{"compound": "aqueous cleavage of the Ge-Si bond of Ge(OH)2-Si on an edge of a ten-atom cage cut from silicon and capped with H, as on a (100) face, with Si elsewhere (a cluster model of SiGe) by HF2⁻", "system": "3 additional explicit water molecules, 1 M etchant, associative mechanism", "method": "PBE0-D3(BJ)/SMD//B3LYP-D4", "remark": "this method missed its lab check; the change with temperature is unreliable; ωB97M-V's barriers for Ge and SiGe are far above those from measured etch rates", "per-bond log10 TST rate (rate in s⁻¹) for 1 M etchant at T = 80 °C": -6.1}
{"compound": "hydrolysis of the Ti–O bond in the TiO2 cluster model Ti(OH)3-OTi(OH)3 by H2O in aqueous solution", "system": "hydrolysis pathway, in pure water, 6 extra water molecules treated explicitly", "method": "ωB97M-V/C-PCM//B3LYP-D4", "remark": "this method missed its lab check; the change with temperature is unreliable; the metal has fewer neighbors than in many solids, so may react far more easily than its film; the metal may hold too few waters; ωB97M-V's barriers on metals are below measured ones; forms with a further bridge, which can be much lower, were left out", "log10 of the pseudo-first-order Eyring rate constant per bond in s⁻¹ at 80 °C in pure water": 6.4, "log10 of the pseudo-first-order Eyring rate constant per bond in s⁻¹ at 160 °C in pure water": 5.6}
{"compound": "bond-cleaving attack of HF, accompanied by HCl, on the Si–N bond of the Si3N4 cluster model Si(OH)F2-NHSiH3 in water", "system": "microsolvated by 3 additional H2O, c(preassociated etchant) = 1 mol/L, associative path", "method": "ωB97M-V/C-PCM//B3LYP-D4", "remark": "this method missed its lab check; the change with temperature is unreliable; ωB97M-V's Si-N barriers are far below those from measured etch rates", "log10 of the pseudo-first-order Eyring rate constant per bond in s⁻¹ at 80 °C and 1 mol/L preassociated etchant": 5.9}
{"compound": "H3PO4-mediated hydrolytic Ge–Ge scission of GeH(OH)2-GeH3, a cluster model for germanium, in water", "system": "microsolvated by 3 additional H2O, c(etchant) = 1 mol/L, direct path without an adduct", "method": "PBE0-D3(BJ)/SMD//B3LYP-D4", "remark": "this method missed its lab check; the change with temperature is unreliable; ωB97M-V's barriers for Ge and SiGe are far above those from measured etch rates", "per-bond log10 TST rate (rate in s⁻¹) for 1 M etchant at T = 80 °C": -10.4, "per-bond log10 TST rate (rate in s⁻¹) for 1 M etchant at T = 160 °C": -8.0}
{"compound": "aqueous reaction SiF3-N(SiH3)2 + F⁻ (Si–N cleavage, SiN_x cluster model)", "system": "6 additional explicit water molecules, 1 M etchant, associative mechanism", "method": "r2SCAN-D4/SMD//B3LYP-D4", "remark": "this method missed its lab check; the change with temperature is unreliable; ωB97M-V's Si-N barriers are far below those from measured etch rates", "per-bond log10 TST rate (rate in s⁻¹) for 1 M etchant at T = 80 °C": 7.5}
{"compound": "aqueous cleavage of the Si-Si bond of SiH(OH)-Si on an edge of a ten-atom cage cut from silicon and capped with H, as on a (100) face (a cluster model of silicon) by acid hydrolysis with H3O⁺", "system": "microsolvated by 3 additional H2O, c(etchant) = 1 mol/L, direct path without an adduct", "method": "r2SCAN-D4/SMD//B3LYP-D4", "remark": "this method missed its lab check; the change with temperature is unreliable; probably too high, as the hydronium must stay beside the bond", "per-bond log10 TST rate (rate in s⁻¹) for 1 M etchant at T = 80 °C": -8.7, "per-bond log10 TST rate (rate in s⁻¹) for 1 M etchant at T = 160 °C": -6.8}
{"compound": "GeH(GeH3)2-GeH3 as a germanium cluster model, Ge-Ge bond oxidized by CH3CO3H(aq) with HF(aq)", "system": "1 mol dm⁻³ preassociated etchant, 3 further water molecules treated explicitly, oxidation in one elementary step", "method": "ωB97M-V/C-PCM//B3LYP-D4", "remark": "this method missed its lab check; the change with temperature is unreliable; B3LYP-D4 and ωB97M-V disagree, so the saddle may be misplaced; probably too high, as this functional overestimates saddles with a long O-O bond; ωB97M-V's barriers for Ge and SiGe are far above those from measured etch rates", "log10 of the pseudo-first-order Eyring rate constant per bond in s⁻¹ at 80 °C and 1 mol/L preassociated etchant": -12.0}
{"compound": "aqueous Ti-O scission with HCl as the etching species (Ti(OH)3-OTi(OH)3 cluster for TiO2)", "system": "3 additional explicit water molecules, 1 M preassociated etchant, incoming ligand binds to the metal first", "method": "r2SCAN-D4/SMD//B3LYP-D4", "remark": "this method missed its lab check; the change with temperature is unreliable; the metal has fewer neighbors than in many solids, so may react far more easily than its film; the metal may hold too few waters; ωB97M-V's barriers on metals are below measured ones; forms with a further bridge, which can be much lower, were left out", "log10 of the pseudo-first-order Eyring rate constant per bond in s⁻¹ at 80 °C and 1 mol/L preassociated etchant": 4.6}